First-principles data

With DFT (LDA), we obtain for a two-dimensional (2D) nanosheet of InSbSeTe$_{2}$ (R3m, No. 160) (3 ML) (remark: doubtful) a work function Φ of 4.58 eV. Calculations on the (10$\bar{1}$0) surface plane of CoPd (R$\bar{3}$m, No. 166) (thickness t = 4.6 Å) with DFT-PBEsol yield a N(E) within ~0.2 eV of E$_{F}$ of 1.278 states/eV per atom, a spin polarization near the Fermi level of -75.46 % and a maximum site-projected spin moment of 2.046 μ_B. With DFT-PBE, we obtain for a neutral S-on-Ni antisite ($\mathrm{S_{Ni}}$) in nickel monosulfide (NiS) (P$\bar{3}$m1, No. 164) (36-atom simulation cell) an average outward displacement of the defect's nearest neighbors of 0.068 angstrom and a largest displacement of a host atom of 0.094 angstrom. With DFT-PBE, we obtain for a neutral vacant Ni site ($\mathrm{Vac_{Ni}}$) in LaNiSi (I4$_{1}$md, No. 109) (30-atom simulation cell) a N(E) within ~0.4 eV of E$_{F}$ of 0.809 states/eV per atom.